{"compound": "Sr8Cu4Mn6O15S4", "space_group": "C2/m", "method": "DFT-r2SCAN", "formation enthalpy [eV per atom]": -2.22}
{"compound": "cubic intermetallic MgPdAuGa", "space_group": "No. 216", "method": "DFT-r2SCAN", "CIE L*": 71, "a* coordinate in CIELAB color space": 37, "colour coordinate b*": -2, "chroma (C*_ab)": 37}
{"compound": "RbCrMo2O8", "space_group": "P-3", "method": "r2SCAN+U shifted to the HSE06 gap", "zero-frequency electronic refractive index": 1.90, "ion-clamped dielectric constant": 3.61, "n at 589 nm": 1.95, "double refraction at long wavelengths": 0.002, "birefringence at 589 nm": 0.004, "Abbe number V_d": 27}
{"compound": "Fr4FeSbCl12", "space_group": "P4/mmm", "method": "r2SCAN+U+rVV10 shifted to the HSE06 gap", "RI at 589 nm (polarization ⊥ c)": 1.96, "index of refraction along c at a wavelength of 589 nm": 1.97}
{"compound": "orthorhombic Ba₁₁InSb₉ (barium indium antimonide)", "space_group": "No. 45", "method": "r2SCAN+rVV10", "c-axis electron effective mass [m₀]": 1.3, "m_e*[010] [m₀]": 1.3, "conduction-band effective mass along a [m₀]": 11}
{"compound": "Ga2AlSn", "space_group": "R-3m", "method": "DFT-r2SCAN", "Ga 4s partial density of states at the Fermi level per eV per Ga atom": 0.094, "Ga 4p partial density of states at the Fermi level per eV per Ga atom": 0.33, "Al 3p partial density of states at the Fermi level per eV per Al atom": 0.19, "Sn 5s partial density of states at the Fermi level per eV per Sn atom": 0.082, "Sn 5p partial density of states at the Fermi level per eV per Sn atom": 0.31}
{"compound": "monoclinic Ag₂I₂Cl₅", "space_group": "No. 12", "method": "r2SCAN+rVV10", "mean atomic volume [A^3/atom]": 31.8}
{"compound": "InSe2O5F", "space_group": "C2221", "method": "DFT-r2SCAN", "splitting of the top two valence bands [eV]": 0.00}
{"compound": "KAg2ZrF8", "space_group": "P-1", "method": "DFT-r2SCAN", "average electron effective mass [m₀]": 26.00}
{"compound": "orthorhombic intermetallic RhGa₅", "space_group": "No. 63", "method": "DFT-r2SCAN", "absorptive part of the interband relative permittivity at 3 eV": 18, "absorptive part of the interband relative permittivity at 5 eV": 8.6}
{"compound": "Cr2Fe", "space_group": "Fmmm", "method": "DFT-r2SCAN", "remark": "elastically unstable", "elastic constant C44 [GPa]": -12.9, "elastic constant C55 [GPa]": 117, "elastic constant C66 [GPa]": 91.5}
{"compound": "Ag4HgCl7", "space_group": "P-1", "method": "r2SCAN+rVV10", "formation enthalpy [eV per atom]": -0.70}